First-principles data

With PET-MAD-S 1.6 (machine-learned potential), we obtain for W3MoO12 (space group P4mm) (+1.5% biaxial strain in the (001) plane, other dimensions held) an E(ε) − E(0) of 8.704 meV/atom and a mean in-plane stress (negative in compression) of 6.500 GPa.